Calculated properties

SrMg2Sn2 (I4/mmm) (+1.2% uniaxial strain along [110]) was studied in DFT-HSE06, where its lowest q = 0 optical phonon frequency ν_opt (minus sign if imaginary) equals 34.61 cm-1. Within DFT-PBEsol, HfAuCuAl (F-43m) is found to have a lowest q = 0 optical phonon frequency ν_opt (minus sign if imaginary) of 105.5 cm-1. Within DFT-PBEsol, ordered Ba0.25Sr0.75ClI (I4mm) is found to have a lowest q = 0 optical phonon frequency ν_opt (minus sign if imaginary) of 16.40 cm-1, a mean electronic dielectric constant ε_∞ of 3.636, a direction-averaged n(0) of 1.907 and an extraordinary minus ordinary refractive index of -0.061. ordered Zr0.5Ti0.5NiGe2 (P4mm) (under 20 GPa pressure) was studied in DFT-r2SCAN, where its lowest q = 0 optical phonon frequency ν_opt (minus sign if imaginary) equals 118.4 cm-1. Within DFT-PBEsol, Mo2Cr3Fe (R-3m) (+1.5% [11-20] uniaxial strain) is found to have a lowest q = 0 optical phonon frequency ν_opt (minus sign if imaginary) of 125.2 cm-1. Within GFN1-xTB (tight binding), InGa5P5Sb (P3m1) (+1.2% equibiaxial strain in (0001)) is found to have a lowest q = 0 optical phonon frequency ν_opt (minus sign if imaginary) of 28.44 cm-1. Within DFT-PBEsol, ordered In0.8Ga0.2P (I-4) (-3% [100] uniaxial strain) is found to have a lowest q = 0 optical phonon frequency ν_opt (minus sign if imaginary) of 75.62 cm-1. Within DFT-r2SCAN, NaLuO2 (P63/mmc) (ε = +2% along [1-100], all other strain components zero) is found to have a lowest q = 0 optical phonon frequency ν_opt (minus sign if imaginary) of 29.06 cm-1, a mean electronic dielectric constant ε_∞ of 3.414 and a direction-averaged n(0) of 1.848.